DFT results

crystal, space group, case, theory, maximum host-atom displacement [Å]
Ge3SSeTe, P1, "neutral Li interstitial, 36-atom cell", DFT-r2SCAN, 0.784
Ti5Ge3N, P63/mcm, "neutral O interstitial, 36-atom cell", DFT-r2SCAN, 2.110
HfTiBr6, P-31m, "neutral H interstitial, 24-atom cell", r2SCAN+D3(BJ), 0.568
Al8 As1 P6 Sb1, Amm2, "neutral H interstitial, supercell size: 32 atoms", DFT-r2SCAN, 0.650